InAs, Fe on the In site, neutral defect with 5 unpaired electrons by r²SCAN => d_Fe–As (4 nearest As) 2.46 Å